Computed values

LiFe2AlRh2O8 (P43212), (102) surface | r2SCAN+U | surface energy: 1.74 J/m²
BBi (P63mc) | r2SCAN+rVV10 | net moment: 0.00 μB per atom
GaAlH<sub>4</sub>S<sub>2</sub>BrCl<sub>5</sub> (P1) | r2SCAN+rVV10 | density: 2.35 g/cm³ | energy above competing phases: -29 meV/atom | cohesive energy: 3.15 eV/atom
AlCr12Rh7O48 (P1) | r2SCAN+U | calculated band gap: 0.97 eV
BiCdTeI<sub>3</sub> (P3m1) | DFT-r2SCAN | net moment: 0.00 μB per atom
Ru<sub>2</sub>TiGe (P4/mmm) | DFT-r2SCAN | net moment: 0.00 μB per atom
rock salt ZrS(100) surface (Fm-3m) | DFT-r2SCAN | surface energy: 0.23 J/m²
LaPtSi<sub>2</sub> (Cmcm) | DFT-r2SCAN | energy of formation: -1.10 eV per atom
Sc<sub>9</sub>Mo<sub>8</sub>Re<sub>3</sub>Ge<sub>4</sub>Si<sub>12</sub> (Pm), element: Ge | a learned potential, harmonic, on a structure that the potential relaxed and DFT didn't | lowest optical phonon at Γ (negative if imaginary) by a learned potential: 76 cm⁻¹ | highest phonon at Γ without the LO shift by a learned potential: 435 cm⁻¹ | lowest phonon among the waves that double the cell (negative if imaginary) by a learned potential: 46 cm⁻¹ | most imaginary phonon (negative, or 0 if there is none) by a learned potential: 0 cm⁻¹ | top of the phonon spectrum by a learned potential: 437 cm⁻¹ | mean phonon frequency by a learned potential: 251 cm⁻¹
La2MgSiO6 (R-3), (10-14) surface | DFT-r2SCAN | ionization potential: 6.21 eV
Zn<sub>2</sub>NI (Pna2<sub>1</sub>), temperature: 300 | Boltzmann equation in PET-MAD, on a structure that the potential relaxed and DFT didn't | mean lattice thermal conductivity at 300 K by the Boltzmann equation in a learned potential: 1.43 W/(m K) | lattice thermal conductivity in its best direction at 300 K by the Boltzmann equation in a learned potential: 1.62 W/(m K) | lattice thermal conductivity in its worst direction at 300 K by the Boltzmann equation in a learned potential: 1.25 W/(m K) | ratio of the best direction's lattice thermal conductivity to the worst's at 300 K by the Boltzmann equation in a learned potential: 1.30 | mean lattice thermal conductivity with one isotope of each element at 300 K by the Boltzmann equation in a learned potential: 1.54 W/(m K) | mean width of the phonons, as a share of their frequency, at 300 K by the Boltzmann equation in a learned potential: 7.08 %
Pb2FeTaO6 (R3) | r2SCAN+U | density: 9.55 g/cm³
ScPtAs (F-43m) | DFT-r2SCAN | energy of formation: -1.26 eV per atom
BaWO<sub>4</sub> (P2<sub>1</sub>/c), temperature: 300 | Boltzmann equation in r2SCAN | mean lattice thermal conductivity at 300 K by the Boltzmann equation in r2SCAN: 1.12 W/(m K) | lattice thermal conductivity in its worst direction at 300 K by the Boltzmann equation in r2SCAN: 0.70 W/(m K) | ratio of the best direction's lattice thermal conductivity to the worst's at 300 K by the Boltzmann equation in r2SCAN: 2.05 | mean width of the phonons, as a share of their frequency, in r2SCAN at 300 K: 2.8 % | share of the lattice thermal conductivity that is tunnelling between modes in r2SCAN at 300 K: 33 % [lab value: BaWO4 (I41/a): thermal conductivity 3 W/(m K) (single crystal, 298 K)]
Al<sub>2</sub>WSiON<sub>4</sub> (P3m1), temperature: 300 | Boltzmann equation in the hybrid HSE06+D3 | mean lattice thermal conductivity at 300 K by the Boltzmann equation in HSE06: 153.59 W/(m K) | lattice thermal conductivity in its worst direction at 300 K by the Boltzmann equation in HSE06: 7.35 W/(m K) | ratio of the best direction's lattice thermal conductivity to the worst's at 300 K by the Boltzmann equation in HSE06: 30.86 | mean width of the phonons, as a share of their frequency, at 300 K by the Boltzmann equation in HSE06: 0.21 % | share of the lattice thermal conductivity that is tunnelling between modes at 300 K by the Boltzmann equation in HSE06: 0.04 %
MgIrSbS<sub>3</sub>(102) surface (P2<sub>1</sub>) | r2SCAN+rVV10 | surface energy: 0.89 J/m²